First-principles data

r²SCAN+rVV10 predicts that Mg2ZnBeTe4 (space group No. 7) has a density of 4.52 g/cm³, an energy above competing phases of 27 meV/atom and a cohesive energy of 3.14 eV/atom.